First-principles data

crystal & symmetry & functional & enthalpy of formation [eV per atom] \\
\hline
Ba3 Si6 Sr1 & Amm2, orthorhombic & r²SCAN & -0.46 \\
Hf3 O2 Zr1 & C2/m, monoclinic & r²SCAN+rVV10 & -1.96 \\